{"compound": "Y3Ta9O26F", "space_group": "P2_1/m, no. 11", "method": "r2SCANh", "atomic volume [Å³ per atom]": 12.4}